crystal  space group  case  expt.  theory  remark  result
Sr3In2O5Te  P4/mmm  -  -  PBEsol  -  bulk elastic modulus 82 GPa
PbCd₂Se₃  P3m1  -  -  HSE06  -  computed band-gap energy 1.62 eV
LaIrCu  Imma  -  -  r2SCAN+SOC  doubtful: it includes the strain energy of another functional's geometry  ΔE_f -0.49 eV/atom
Ga₂Bi₂Se₅  P3̄m1  -  -  LDA  -  computed band-gap energy 0.00 eV
AgCu₂Al₄  R3̄m  at 8 GPa  -  r2SCAN  -  cell volume per atom 13.9 A^3/atom
Pt₄SSe₆Te  P3m1  -  -  HSE06+D3(BJ)  doubtful: it relaxed to a cell whose proportions differ from the given one's by over 8%  computed band-gap energy 0.00 eV
Nb2CoIrSi2  P-4m2  -  -  r2SCAN  -  m_h* (harmonic average over directions) 0.453 m_e
A15 triniobium aluminide  Pm3̄n  -1.5% uniaxial strain along [001]  -  r2SCAN+SOC  -  cell volume per atom 17.4 A^3/atom
Y2CrPt3Si4  P-4m2  -  -  PBEsol+DMFT  -  largest persistent d-electron local moment in the paramagnet 2.811 Bohr magnetons; maximum short-time (τ = 0) d-shell moment 3.229 Bohr magnetons
TiSn2SSe5  P3m1  on the lattice of HfSn2SSe5  -  r2SCAN+rVV10  -  m_h* (harmonic average over directions) 0.931 m_e
Ag₁₀Au₂In₃Sn  Pmmm  -  -  MACE-MPA-0 (machine-learned potential)  -  bulk elastic modulus 75 GPa
hafnium pentatelluride (HfTe₅)  Cmcm  -4.5% uniaxial strain along [100], other dimensions held  -  r2SCAN+D3(BJ)  doubtful  largest Hf–ligand distance in the first coordination shell 2.948 Å
V₅CuOs₄  P4/mmm  -  -  PBEsol  -  second-order elastic constant C33 320.5 GPa; second-order elastic constant C44 135.2 GPa; ν_VRH 0.341; longitudinal sound velocity v_l (polycrystalline) 5.511 km/s; transverse acoustic velocity v_T in polycrystalline form 2.710 km/s; Debye temperature from elastic constants 384.0 K
Ca₂Ir₄LiSi₃  P4̄m2  -  -  r2SCAN  -  cell volume per atom 16.5 A^3/atom
CuGa₄MnSe₈  R3m  +3% biaxial strain in the (0001) plane  -  PBEsol  -  electronic density of states near the Fermi level (within about 0.4 eV) 0.279 states/eV per atom; spin polarisation of the electronic states near the Fermi level 1.36 %; largest atomic spin magnetic moment 3.485 Bohr magnetons; E(ε) − E(0) 14.96 meV per atom; average of the two in-plane principal stresses (tension taken as positive) 3.721 GPa
HgGaSSe  P63mc  -  -  vdW-DF-cx  doubtful: it includes the strain energy of another functional's geometry  ΔE_f -0.32 eV/atom
Zn6SSe2Te3  Aem2  -  -  LDA  -  m_e* 0.08 m_e
Si₅C₂Sn₃  Cm  +2% uniaxial strain along [010], other dimensions held  -  r2SCAN  doubtful: the k-mesh, or the interpolation on it, may be too coarse  smallest first-neighbour distance of silicon 1.798 Å; largest Si–ligand distance in the first coordination shell 2.806 Å
simple cubic bismuth  -  -  Bi (A7, R-3m): shear modulus = 12.75 GPa (298 K); Bi (R-3m): Young's modulus = 32 GPa (in tension); Bi (α-As type, R-3m): Poisson's ratio = 0.33  MACE-MPA-0 (machine-learned potential)  -  Voigt–Reuss–Hill shear modulus 14.28 GPa; E_Hill 38.41 GPa; second-order elastic constant C11 111.9 GPa; second-order elastic constant C12 5.91 GPa; second-order elastic constant C44 3.35 GPa; ν_VRH 0.345
K2Sn2O5  C2/m  -  -  HSE06  -  computed direct band gap 2.941 eV
NbVO₅  Cc  +2% uniaxial strain along [010]  -  LAK  doubtful  m_e* 1.96 m_e
Ti2N2O  P-3m1  -  -  RPA@r2SCAN  -  ΔE_f -1.74 eV/atom
ErIrSi₃  I4mm  -1.6% uniaxial strain along [001]  -  PBEsol+SOC  -  electronic density of states near the Fermi level (within about 0.2 eV) 1.343 states/eV per atom; largest atomic spin magnetic moment 2.354 Bohr magnetons; largest magnitude of the atomic orbital moment μ_L 3.589 Bohr magnetons
Y3Ni4Ge4  Immm  -  -  r2SCAN+rVV10  -  electronic density of states near the Fermi level (within about 0.4 eV) 0.549 states/eV per atom
Ba₂HfOS₃  Immm  -0.5% biaxial strain in the (001) plane  -  r2SCAN  -  cell volume per atom 23.9 A^3/atom
Ti4FeNi3  P4/mmm  -  -  EAM (force field)  -  second-order elastic constant C44 92.73 GPa; ν_VRH 0.343; longitudinal sound velocity v_l (polycrystalline) 5.588 km/s; transverse acoustic velocity v_T in polycrystalline form 2.730 km/s; Debye temperature from elastic constants 377.7 K
CsYHgSe3  Cmcm  +1.5% uniaxial strain along [010]  unstrained CsYHgSe3 (orthorhombic, Cmcm): optical gap = 2.54 eV (single crystal, (001) face)  PBEsol  -  computed direct band gap 1.333 eV
Ga₄AlSb₅  Cm  -0.8% biaxial strain in the (11-20) plane  -  r2SCAN  -  largest Ga–ligand distance in the first coordination shell 2.656 Å; out-of-plane strain normal to (112̄0) 0.458 %
Sc4AsSe4  C2/m  on the lattice of Sc4AsTe4  -  LDA  -  electronic density of states near the Fermi level (within about 0.2 eV) 0.358 states/eV per atom
B₂Sc₃N₄P  I4̄m2  -  -  GW (G₀W₀@HSE06)  -  computed direct band gap 1.466 eV
CdHg₂ZnS₄  P3m1  -  -  optPBE-vdW  -  cell volume per atom 25.4 A^3/atom
La₄GeAsTe₂  P2/m  +0.5% biaxial strain in the (010) plane  -  HSE06  -  electronic density of states near the Fermi level (within about 0.2 eV) 0.286 states/eV per atom; E(ε) − E(0) 0.614 meV per atom; average of the two in-plane principal stresses (tension taken as positive) 0.582 GPa